DFT results

O5Pr2S2Zr2 (space group I4/mmm) by PBEsol → volume 17.0 Å³/atom